* monoclinic Mg3ZnSeTe3 (Pm): BEEF-vdW formation energy from the elements -0.85 eV per atom
* trigonal RbKPtC2 (P3m1): TM formation energy from the elements 0.00 eV per atom
* LaScGa4 (P6/mmm): DFT (LDA) formation energy from the elements -0.67 eV per atom
* orthorhombic GaAl3P3As (Pmm2): WC formation energy from the elements -0.51 eV per atom